Q: What does HSE06@PBE give for NaLi2F3 in I4/mmm?
A: The computed band gap is 9.49 eV.

As measured, InSbSe3 (α, orthorhombic) at ambient pressure has a band gap of 1.1 eV.
Task: estimate the DFT (LDA) result for InSbSe3 in R3m (at a pressure of 4 GPa).
Answer: computed band gap 0.00 eV

Task: estimate the DFT (r2SCAN) result for IrNiSi4 in P4/mmm.
Answer: computed band gap 0.00 eV

Q: What does TPSS give for Ga2S2Te in I41md?
A: The computed band gap is 2.24 eV.

When GeSb4Te7 (amorphous) is measured, the optical gap is 0.5 eV (film, optical transmission).
Task: estimate the HSE06@PBE result for hexagonal GeSb4Te7 in P-3m1 (remark: doubtful: the step to a band edge, which was taken from another method's bands, may not hold here).
Answer: computed band gap 0.24 eV

Task: estimate the DFT (r2SCAN) result for ordered Zr0.5Ti0.5S2 in P-3m1 (+2.4% biaxial strain in (0001), no Poisson relaxation).
Answer: computed band gap 0.44 eV

Experiment gives unstrained Ag (phase not stated) a band gap of 0 eV (a metal, no gap).
Q: What does LDA (VWN) give for hexagonal close-packed Ag (-1% equibiaxial strain in (0001))?
A: The computed band gap is 0.00 eV.

Q: What does DFT (LDA) give for Bi2Sb2As3Br3 in Cm (uniaxial strain ε = -1.2% along [010])?
A: The computed band gap is 0.00 eV.

Task: estimate the WC result for a two-dimensional crystal of Pt3SeS5 (under an in-plane biaxial strain of +1.5%).
Answer: computed band gap 1.61 eV

Q: What does PBE+D3(BJ) give for ZrSnS3Te in P3m1 (-1% biaxial strain in the (0001) plane)?
A: The computed band gap is 0.00 eV.

Q: What does DFT (PBE) give for PbMgS2 in I4/mcm?
A: The computed band gap is 0.17 eV.

Experiment gives unstrained RbC8 (Fddd) a band gap of 0 eV (a metal, no gap).
Q: What does PBE+D3 give for RbC8 in P6/mmm (+2% biaxial strain in the (0001) plane)?
A: The computed band gap is 0.00 eV.